Calculated properties

bare (110) face of molybdenum, reaction [O]* + Mo(CO)6 → [O]Mo(CO)5* + CO at a full inhibitor layer of CF3COOH (bound by CF3COOH → C2OF3* + O* + ½ H2; 3.9 per nm²), in-plane cell area 1.54 nm² | optB88-vdW//r2SCAN+rVV10 (remark: not checked against measurements) | apparent barrier (transition state vs. separated reactants) 1.44 eV | activation energy from the adsorbed state 2.19 eV | ΔE_rxn (separated reactants → adsorbed products) 0.60 eV | reaction energy including product desorption, relative to the separated reactants 0.74 eV
third transition state in the aqueous cleavage of the Si-O bond of SiF2-O in the ring SiF2O(SiH2O)2 (a cluster model of strained SiO2) by H3PO4, 3 further explicit waters, etchant at 1 mol/L, associative path; at this point: Si-O breaks | B3LYP-D4/C-PCM | Si-O bond distance (bond to the leaving group) 2.103 Å | abs(ν_imag) 62 cm^-1
fluorite calcium difluoride, pair made of a native F interstitial and a H interstitial defect (F_i–H_i), most favourable atomic arrangement for each defect charge | r2SCAN (remark: one charge would lose its carrier to a band; not checked against measurements) | donor level (+/0) above Ev -0.28 eV | pressure coefficient of the (+1/0) charge transition level with respect to the valence band edge -26 meV/GPa | linear pressure coefficient of E_CBM − ε(+1/0) 93 meV/GPa
amorphous In-Ga-Zn oxide (In:Ga:Zn = 2:1:1), O atom (of a hydroxyl; neighbours In at 2.24 Å (which has 5 O), In at 2.35 Å (6 O), In at 2.48 Å (4 O); H at 0.968 Å; 0.97 Å from the defect) at interstitial H (charge -1; as a hydroxyl; nearest metals In at 2.7 Å, In at 2.8 Å, In at 2.9 Å, Ga at 2.9 Å and Ga at 2.9 Å) | LAK ΔSCF on r2SCAN geometries (remark: a learned potential made the glass; metals trap two of the electrons, and in HSE06 such forms are almost never as stable as charge +1; includes a lasting rearrangement of the glass; without the cell's charged background, about 0.2 eV higher per unit of positive charge) | core-electron binding energy shift ΔCEBE of O 1s from the O mean in the defect-free film 1.71 eV
clean m-HfO2(-111), surface Hf atom (bonded to 6 O, and to Cl of the adsorbate; 0.9 Å below the adsorbate-free surface's top heavy atom; one of 2 alike) beside intact adsorbed SiCl4, θ = 0.76 nm⁻² | r2SCAN ΔSCF on r2SCAN+rVV10 geometries (remark: its lab check passed, but had no case like this; its calibration, in a metal, may not carry over; at best metastable, as a reacted form is lower; less sure for a transition metal in a compound) | EB(Hf 4f7/2) (adsorbate-free surface E_vac = 0, calibrated to one experimental line) 21.72 eV
gaseous GeHPh, name: hydrido(phenyl)germanium | ωB97M-V//ωB97X-D3(BJ) (remark: not checked against measurements) | adiabatic ionisation potential (AIP) 8.02 eV
hexagonal carborundum (space group P6_3mc), 1/3[2-1-10](0001) slip, 4H stacking, shuffle set, equibiaxially stretched by 2% in the plane | HSE06 on r2SCAN geometries (remark: not checked against measurements) | γ_usf with in-plane atomic positions held fixed and relaxation along the plane normal 4407 mJ/m²
(2×2) phase of fcc-site O on Ir(111) at 1/4 ML coverage, Al atom (in C4H10AlO; bonded to O and C, and to O and Ir of the surface) of reacted AlMe2(OiPr) (split into C4H10AlO (on Ir and O) and CH3 (on O)), θ = 0.98 nm⁻² | RPBE ΔSCF on r2SCAN+rVV10 geometries (remark: not checked against measurements; other products may be lower) | core-level Al 2p3/2 binding-energy shift (relative to Al bonded to O and 2 C in gaseous AlMe2(OiPr), after adding the adsorbate-free surface's work function) -1.34 eV
bare (110) face of tungsten, tetrakis(tert-butoxo)hafnium adsorbed, in-plane cell area 1.48 nm² | transition-state theory on optB88-vdW//r2SCAN+rVV10 (remark: not checked against measurements) | activation energy of non-dissociative desorption at 250 °C (Arrhenius) 2.94 eV | log10 of the rate coefficient for molecular desorption in s⁻¹ at 150 °C -10.8 | log10 of the rate coefficient for molecular desorption in s⁻¹ at 250 °C -4.0 | log10 of the rate coefficient for molecular desorption in s⁻¹ at 350 °C 0.5 | log10 of the rate coefficient for molecular desorption in s⁻¹ at 450 °C 3.7
polar o-Hf0.5Zr0.5O2 with 3.12% of the cations replaced by Ca and 1.56% of the O sites left vacant as compensation, (001) thin film, in-plane biaxial strain -2%, one Zr16Hf15CaO63 quasirandom supercell, homogeneous ferroelectric switching with the path passing through the tetragonal polymorph | r2SCAN+rVV10 (remark: not checked against measurements) | polarization switching barrier 51.1 meV per formula unit | energy of the switched state referenced to the as-built state, dopants staying on the same sites 21.7 meV per formula unit | half of the polarisation reversal 2P_s along the c-axis 54.4 μC/cm²
polar o-ZrO2 with 3.12% of the cations replaced by Zn and 1.56% of the O sites left vacant as compensation, stress-free, single Zr31ZnO63 special quasirandom structure, lowest-barrier path found without constraints for polarization reversal in 32 formula units | HSE06 on r2SCAN+rVV10 geometries | calculated bandgap energy (at the transition state) 5.42 eV
gas-phase dissociative ionization e⁻ + In(MeCp)Me → In(MeCp)⁺ + CH3 + 2 e⁻ | ωB97M-V//ωB97X-D3(BJ) (remark: not checked against measurements; a structure keeps a stray imaginary mode) | thermochemical threshold at 0 K 7.75 eV
CH3CNCH3 adsorbed on Ru/Si-terminated CsCl-type RuSi(110) | rev-vdW-DF2 | net QTAIM charge on the adsorbate -0.23 e | ΔΦ upon adsorption (1 adsorbate per 0.97 nm²) -0.94 eV | highest adsorbate normal-mode frequency (harmonic approximation) 3052 cm^-1
amorphous phase of In-Ga-Zn-O with 10:1:1 cation stoichiometry, Ga atom (bonded to 4 O; 2.39 Å from the defect) at interstitial H (charge -1; as a hydroxyl; nearest metals Ga at 2.4 Å, In at 2.8 Å, In at 3.0 Å, In at 3.1 Å and In at 3.1 Å) | r2SCAN (remark: such values missed their lab check; a learned potential made the glass; metals trap two of the electrons, and in HSE06 such forms are almost never as stable as charge +1; includes a lasting rearrangement of the glass) | nuclear quadrupole coupling constant C_Q of ⁷¹Ga 12.1 MHz | asymmetry parameter η of the electric field gradient tensor 0.78
a-InZnO (In:Zn = 1:2), Zn atom (neighbours O at 1.98, 1.99, 2.03, 2.07 and 2.20 Å; nearest metal Zn at 2.78 Å; 4.38 Å from the defect) at interstitial H (charge 0; as H on metal; nearest metals Zn at 1.7 Å, Zn at 1.8 Å, Zn at 2.5 Å, Zn at 3.1 Å and In at 3.3 Å) | LAK on r2SCAN geometries (remark: a learned potential made the glass; the structure isn't a minimum in HSE06; this form is never the stable one in HSE06) | atomic s spin population ρs in the PAW sphere -0.003 electrons | p-projected spin density integrated over the atomic PAW sphere 0.002 electrons | local d spin magnetization in the PAW sphere 0.022 electrons
gas-phase reaction HfCl4(PMe3) → HfCl4 + PMe3 | a collision-limit estimate on ωB97M(2)//PBE0-D3(BJ) (remark: not checked against measurements) | log10 of the upper limit to the high-pressure-limit rate constant (s⁻¹) at 200 °C 7.0 | log10 of the upper limit to the high-pressure-limit rate constant (s⁻¹) at 300 °C 8.9 | log10 of the upper limit to the high-pressure-limit rate constant (s⁻¹) at 400 °C 10.3
gaseous Al(CH3CH(CH2)CH3)2(N(CH3)2), 10 Pa in N2 carrier gas at 100 Pa | unimolecular rate theory on PBE0-D3(BJ) (remark: the same calculation in ωB97M-V missed its lab check on main-group rates) | log10 of the total unimolecular decomposition rate constant in s⁻¹ at 100 °C, one-step channels -5.0 | log10 of the total unimolecular decomposition rate constant in s⁻¹ at 200 °C, one-step channels -1.1 | log10 of the total unimolecular decomposition rate constant in s⁻¹ at 300 °C, one-step channels 1.4 | log10 of the total unimolecular decomposition rate constant in s⁻¹ at 400 °C, one-step channels 3.2 | temperature at which the total single-step unimolecular decomposition rate constant reaches 0.01 s⁻¹ 175 °C
H at an interstitial site in amorphous Ga-Zn oxide (Ga:Zn = 1:5 at. ratio), S1 (150-atom structural model) | HSE06 (relaxed in HSE06) + transition-state theory with r2SCAN prefactors (remark: a learned potential made the glass; the activation energy is too high, to judge by measurements) | lg(D / cm² s⁻¹) at 100 °C, Fermi level at EC, with trapping at charge -1 -19.8 | lg(D / cm² s⁻¹) at 200 °C, Fermi level at EC, with trapping at charge -1 -15.7 | lg(D / cm² s⁻¹) at 300 °C, Fermi level at EC, with trapping at charge -1 -13.0 | lg(D / cm² s⁻¹) at 400 °C, Fermi level at EC, with trapping at charge -1 -11.2
α-quartz silicon(IV) oxide (space group P3_221), pair made of As on the Si site and P on the Si site (AsSi–PSi), charge -1, spin 1/2, about C1 symmetry, nucleus: As with 3 O at 1.82 to 2.07 Å, part of the defect and with the most spin | DD-PBE0 on HSE06 geometries (remark: this charge is never the stable one) | ⁷⁵As nuclear quadrupole coupling constant -267 MHz | Voronoi atomic spin population ρ 0.700 electrons
electron-impact dissociative attachment of MoHF5 gas forming MoHF4 and F⁻ | r2SCAN-D4//ωB97X-D3(BJ) (remark: not checked against measurements) | thermochemical threshold at 0 K 0.52 eV
electron-attachment-induced fragmentation of vapor-phase SbH2Cl into SbHCl⁻ and neutral H | PBE0-D3(BJ)//ωB97X-D3(BJ) (remark: not checked against measurements) | thermochemical threshold at 0 K 1.02 eV
the second transition state in the aqueous cleavage of the B-N bond of B(OH)2-NHSiH3 (a cluster model of SiBN) by OH⁻, 3 further explicit waters, etchant at 1 mol/L, associative path; at this point: H transfer | B3LYP-D4/C-PCM | B-N bond distance (bond to the leaving group) 1.605 Å | abs(ν_imag) 1019 cm^-1
amorphous SiOCN with 11% H (modelled as Si40O40N18C10H14), reaction Si-C + H2 → Si-H + H-C of one molecule with one Si-C bond, at one 1.83 Å bond picked as typical, with the attacked Si bonded to 1 O, 1 N and 2 C, and the leaving C to 4 Si at angles of 105°, 107° and 117° to the bond | PBE0-D3(BJ) on r2SCAN+rVV10 geometries (remark: not checked against measurements; the glass is a bond-switching model) | energy of the unreacted molecule adjacent to the bond vs. the isolated molecule and guest-free glass -0.16 eV
the gas-phase reaction Hf(NMe2)3(NSi2H6) → Hf(NMe2)3 + NSi2H6, NSi2H6: disilylamido | PBE0-D3(BJ) (remark: not checked against measurements) | DH_298 (bond dissociation enthalpy) 477.7 kJ/mol | ΔrS(298 K, 1 bar) 195 J/(mol K)
amorphous Al2O3 with a surface fluorine density of 7.2 nm⁻², surface O atom (bonded to 3 Al; 2.4 Å below the adsorbate-free surface's top heavy atom) beside reacted AlMe3 (split into C2H6Al (on F) and CH3 (on Al)), θ = 0.90 nm⁻² | r2SCAN on r2SCAN+rVV10 geometries (remark: one small patch, and a learned potential made the glass; the surface is metastable, as it has a lower form; other products may be lower) | net Bader charge of the oxygen atom in the ground state -1.65 e | O Bader charge (core-hole state, incl. hole charge) -0.93 e
clean (100) surface of TiN, C atom (bonded to O and Ru; one of 2 alike) of intact adsorbed tricarbonyl(1,3-cyclohexadiene)ruthenium, θ = 0.86 nm⁻² | RPBE ΔSCF on r2SCAN+rVV10 geometries (remark: not checked against measurements) | core-level C 1s binding-energy shift (relative to C bonded to O and Ru in gaseous Ru(chd)(CO)3, after adding the adsorbate-free surface's work function) -4.00 eV
atomic H adsorbed on Si-terminated tetragonal MoSi2(112) precovered with 1.6 N(CH3)2 per nm², slab cell with a surface area of 1.24 nm² | rev-vdW-DF2 (remark: this method missed its lab check on clean surfaces) | ΔE_form, H2(g) reference -0.45 eV | change in adsorbate binding energy from the clean surface (positive = weakened, negative = strengthened) 0.07 eV
surface-bound SiH2CH3 on (210)-oriented HfSi (silicon termination, axial lengths b < c < a) | optB88-vdW//rev-vdW-DF2 (remark: the same calculation in rev-vdW-DF2 missed its lab check) | formation energy referenced to gas-phase CH4, SiH4 and H2 -0.79 eV
polar orthorhombic (Pca21) ZrO2, (111) film at -3% biaxial strain, single domain, axis 1 the long one and 3 along the polarization as counted from fluorite | r2SCAN (remark: not checked against measurements) | piezoelectric modulus d33,f of a laterally clamped film along the surface normal -4.96 pm/V
clean Y2O3(111) surface of the bixbyite phase, reaction Y(HCOO)3* + 3 H* (on O) → Y vacancy holding 3 H + Y(HCOO)3(g) at a top Y atom (originally bonded to 5 O), 1.94 nm² slab cell | RPBE//r2SCAN+rVV10 (remark: not checked against measurements; a state may be metastable) | energy cost of releasing the etch product from the surface into the gas phase 3.07 eV
reaction TaBr5* + Al* → TaBr4* + AlBr* on Al-terminated Al3Ta(110) | rev-vdW-DF2 (remark: this method missed its lab check; the saddle has no imaginary mode on a rigid slab; a lower path, on which other bonds change too, may exist; further bonds break past the saddle) | barrier height from the separately adsorbed reactants 0.57 eV
orthorhombic scandium monosilicide (space group Cmcm), exactly stoichiometric | PBEsol + transition-state theory with r2SCAN vibrations (remark: the same calculation in r2SCAN missed its lab check on diffusion in compounds; a lower path may exist) | activation energy for net-transport (non-tracer) diffusion of whole formula units along the b axis at 300 °C 5.08 eV | log10 Db of whole formula units (Db in cm²/s, net transport along b, not tracer) at 100 °C -67.7 | log10 Db of whole formula units (Db in cm²/s, net transport along b, not tracer) at 300 °C -43.8 | log10 Db of whole formula units (Db in cm²/s, net transport along b, not tracer) at 400 °C -37.1